DFT results

* LiMgPdSn-type TiFeCoSn, neutral Sn on the Co site, 32-site supercell: r2SCAN density of states within about 0.4 eV of the Fermi energy 0.545 states/eV per atom, near-E_F spin polarization 8.56 %, net magnetic moment of the simulation cell (spin only) 13.15 μ_B, maximum site-projected spin moment 1.499 μ_B
* CsCl-type cobalt monosilicide, Fe-on-Si substitution, substituted fraction x = 1/16: HSE06 density of states within about 0.4 eV of the Fermi energy 0.091 states/eV per atom, near-E_F spin polarization 64.60 %, net magnetic moment of the simulation cell (spin only) 19.59 μ_B, maximum site-projected spin moment 3.327 μ_B